Computed values

Q: What does CCSD(T) with measured sublimation enthalpies give for the reaction Pt(acac)2(g) + 23 H2O2(g) → Pt(s) + 10 CO2(g) + 30 H2O(g) (acac: acetylacetonate)?
A: The reaction enthalpy at 298 K is -77.64 eV.